Simulation summary

## (111)-oriented ThCN surface [#12]
r2SCAN results
γ_surf: 0.86 J/m²

## Al2Ni3Li2 [#139]
r2SCAN results
calculated E_gap: 0.00 eV

## ThAl8Nd4La3O24 [#155]
r2SCAN results
D_calc: 7.06 g/cc
DOS(EF): 0.096 per eV per atom

## Nb8Ga3N4 [P-6m2]
r2SCAN results
mean atomic volume: 14.2 Å³ per atom

## SnLa [#141]
r2SCAN results
G-modulus: 23 GPa
E: 61 GPa

## Cs2Cu4TiMoTe4Se4 [C2]
HSE06 results
calculated lowest direct bandgap: 1.10 eV
calculated band gap including spin-orbit coupling: 1.10 eV

## ZnCdS2 [#122]
HSE06 results
calculated E_gap: 2.64 eV

## TiMo2B4 [Immm]
r2SCAN results
mean atomic volume: 9.5 Å³ per atom

## (11-23)-oriented Ni2Zr2Sc surface [#148], no spin
r2SCAN results
γ_surf: 1.73 J/m²

## Hf2CsS4 [#11]
r2SCAN results
G-modulus: 20 GPa
E: 52 GPa

## (010)-oriented Ga4ZnBe3As4Te4 surface [#17]
r2SCAN results
γ_surf: 0.65 J/m²

## Mg3Cd3Te2Se4 [P-4m2], neutral Cd vacancy
r2SCAN+rVV10 results
vacancy-induced change in total magnetic moment: 0.00 Bohr magnetons